Within PET-MAD-S 1.6 (machine-learned potential), a neutral vacant Au site (5-fold site) in tetragonal Sr₂MgAu₃Ga₄ (P4̄m2, #115) (30-site supercell, all Δμ = 0 relative to the elemental phases) is found to have a formation enthalpy of 1.56 eV.
Within PET-OMAD-S (machine-learned potential), cubic ScAuCuGa(110) surface (F4̄3m, #216) (film 8.9 angstroms in thickness) is found to have a γ_surf of 1.27 J/m2.
Within HISS+SOC, tetragonal TaNb₂W₃(110) surface (P4/mmm, #123) (film 6.8 angstroms in thickness) is found to have a WF of 4.92 eV.
Within LDA, a two-dimensional crystal of monoclinic Hf₂ZrSnS₈ (C2/m, #12) (3 ML) is found to have an electron affinity of 5.83 eV.
Within r2SCAN+rVV10, N substituting for O (site 1 of 3) in RuO2 (C2/m) (1 in 24) (remark: doubtful: it includes the strain energy of another functional's geometry) is found to have a substitutional energy of 2.27 eV.
Within SOGGA, a neutral Pd vacancy (site 3 of 4) in Ta2Pd9Ga (P4/mmm) (24-atom cell) is found to have a near-Fermi-level density of states (DOS, window half-width ≈ 0.4 eV) of 0.648 states/eV per atom.
Within HSE06, Mo substituting for Al in γ-TiAl (P4/mmm) (1 in 16) is found to have a substitutional energy of 0.87 eV.
monoclinic YScIn₂N₄ (C2/m, #12) was studied in r²SCAN, where its cell parameter a equals 21.50 Å, its cell length b equals 3.327 Å and its c-axis lattice parameter equals 5.768 Å.
Within PET-MAD-S 1.6 (machine-learned potential), orthorhombic Ti₂BN(001) surface (Cmcm, #63) (film 7.5 angstroms in thickness) is found to have a γ_surf of 3.26 J/m2.
tetragonal VWPd₄ (P4/mmm, #123) was studied in r²SCAN, where its formation energy per atom equals -0.14 eV per atom.
orthorhombic BaSr₃Ca₄Bi₄S₂ (Amm2, #38) was studied in MGGAC, where its theoretical Eg equals 1.34 eV.
orthorhombic SrMo₁₅ (Cmmm, #65) (middle dopant pair) was studied in HSE06 (remark: doubtful: it includes the strain energy of another functional's geometry), where its E(pair) − E(isolated defects) equals 0.078 eV.
Within HSE06, triclinic Ag₇Cu₂(100) surface (P1̄, #2) (film 14.4 angstroms in thickness) is found to have a theoretical Eg of 0.00 eV.
Within PET-OMAD-S (machine-learned potential), monoclinic Hg₂MgZn₃SSe₅ (Cm, #8) is found to have a formation energy per atom of -0.60 eV per atom.
monoclinic Sr₅Ga₂(001) surface (C2/c, #15) (film 4.0 angstroms in thickness) was studied in PBEsol, where its γ_surf equals 0.51 J/m2.
monoclinic SrSeO₃(001) surface (P2₁/m, #11) (film 12.5 angstroms in thickness) was studied in PBEsol+D3(BJ) (remark: doubtful: it includes the strain energy of another functional's geometry), where its γ_surf equals 0.53 J/m2.
An As-for-S substitution in hexagonal In₄Se₃S (P6₃mc, #186) (1 of 6 replaced) was studied in MS0 (remark: doubtful), where its net spin magnetization integrated over the cell equals 0.125 μB and its largest single-site spin moment (m_max) equals 0.030 μB.
A (100)-oriented film of BaCdBiF (≈9-Å-thick layer with the outermost Bi substituted by P, indices in the ordered crystal's lattice basis) was studied in AM05, where its theoretical minimum direct band gap equals 0.713 eV.
Within PBEsol, orthorhombic Zr₂Ru₃PdSi₃(110) surface (Amm2, #38) (film 5.3 angstroms in thickness) is found to have a WF of 4.02 eV.
tetragonal Y₅PdCu₄(110) surface (P4/mmm, #123) (film 9.7 angstroms in thickness) was studied in PET-OMat-S (machine-learned potential), where its γ_surf equals 0.86 J/m2.
orthorhombic MnCo(100) surface (Pmma, #51) (film 5.8 angstroms in thickness) was studied in LDA (remark: doubtful), where its total magnetic moment per atom equals 0.14 μ_B/atom.
Within PET-OMat-S (machine-learned potential), orthorhombic In₄AlP₂Sb₃ (Imm2, #44) is found to have a B0 of 46 GPa.
A Ge-for-Sb substitution (next to 1 Ga and 3 In) in trigonal In₂Ga₆As₅Sb₃ (P3m1, #156) (1 of 9 replaced) was studied in HSE06, where its theoretical energy of the lowest unoccupied state relative to the highest occupied state equals 0.000 eV.
trigonal NiCu₅(112̄0) surface (P3̄m1, #164) (film 6.3 angstroms in thickness) was studied in r²SCAN, where its average nearest-neighbor distance ⟨dNN⟩ equals 2.435 Å, its film thickness (nucleus to nucleus) equals 4.908 Å and its separation of the closest pair of atoms equals 2.330 Å.